DFT results

compound  space group  system  lab value  theory  remark  result
Al3Te5  P21  (010) surface  -  r2SCAN  -  surface energy 0.03 J/m²
Ca₂NbO₄(011) slab  Pbam  -  -  r2SCAN  -  surface energy 0.96 J/m²
Al₃Mg₂Ni  P6₃/mmc  -  -  PBEsol  -  bulk modulus 86 GPa
AsCdF₇Hg₂  P31c  -  -  r2SCAN+rVV10  -  formation energy -1.86 eV per atom
AsO₅Ta  C2  start: r²SCAN  -  G0W0@r2SCAN  -  least direct gap by G0W0 from r2SCAN 6.20 eV; excess of the least direct gap over the band gap by G0W0 from r2SCAN 0.43 eV
Cu₂NiO₄Si  P2/m  -  -  r2SCAN+U  -  formation energy -1.64 eV per atom
Au₃Bi₂PbPt₂Sc₅Sn₂  Imm2  -  -  HSE06  -  formation energy -0.92 eV per atom
ZrV2O7  Pa-3  -  optical gap 2.05 eV (ceramic, 298 K, UV-vis absorption)  DD-r2SCANH with spin-orbit coupling  -  calculated band gap 5.17 eV
ScTiBe10  P6/mmm  -  -  phonons alone in r2SCAN, at 300 K  -  mean free path of electrons at 300 K in r2SCAN 8.4 nm
SSe₂  P2/c  temperature: 600, bands: hse06, carriers: holes, doping: 19  -  phonons at Γ and the response to a field (r2SCAN+rVV10)  -  static permittivity, as AMSET was given it 7.9; polar phonon's effective energy 17 meV
orthorhombic SiSe2  Ibam  -  density 3.65 g/cm³; SiSe2 (phase not stated): cohesive energy 3.61 eV per atom (heats of formation)  r2SCAN+rVV10  -  density 3.68 g/cm³; energy above competing phases 15 meV/atom; cohesive energy 3.90 eV/atom
Ba2HgSi  Fm-3m  -  -  r2SCAN  without spin-orbit coupling  calculated band gap 0.06 eV
ZnSb2  P41212  temperature: 600, bands: hse06, doping: 19  -  Boltzmann transport at a constant relaxation time (r2SCAN's bands fitted to HSE06's, with spin-orbit coupling)  -  Seebeck coefficient with 10¹⁹ electrons per cm³ at 600 K from the bands alone -451 μV/K; conductivity mass with 10¹⁹ electrons per cm³ at 600 K 0.65 mₑ; complexity factor with 10¹⁹ electrons per cm³ at 600 K 4.1; peak power factor with electrons at 600 K for 10 fs 33.3 μW/(cm K²); peak power factor with electrons at 600 K for 10 fs along the best axis 44.6 μW/(cm K²); ratio of the best axis's peak power factor with electrons at 600 K to the worst axis's at that doping 4.0
WC-type HfS(0001) slab  -  -  -  r2SCAN  -  work function 5.02 eV
LiPd2As  Fm-3m  -  -  PBEsol  -  bulk modulus 127 GPa
Th3P4-type Sb₄Th₃  -  temperature: 600, bands: hse06, carriers: electrons, doping: 19  -  AMSET without the carriers' screening of phonons (r2SCAN's bands fitted to HSE06's, with spin-orbit coupling)  -  mobility of electrons at 600 K by AMSET 174 cm²/(V s); mobility of electrons at 600 K by AMSET along the second-best axis 174 cm²/(V s); share of polar phonons in the pure crystal's scattering of electrons at 600 K 96 %; rate at which polar phonons scatter electrons in the pure crystal at 600 K 27.9 per ps; mobility with 10¹⁹ electrons per cm³ at 600 K by AMSET 165 cm²/(V s); conductivity with 10¹⁹ electrons per cm³ at 600 K by AMSET 775 S/cm